Computed values

According to rev-vdW-DF2, C2H5 adsorbed on the MeCp-precovered Ir(111) surface (1.9 MeCp/nm²) (surface cell area 1.61 nm²) has a closest C(ads)–Ir(surf) contact of 2.13 Å, a longest intra-adsorbate C-H bond length of 1.11 Å and an intramolecular C–C bond length of the adsorbed species of 1.52 Å.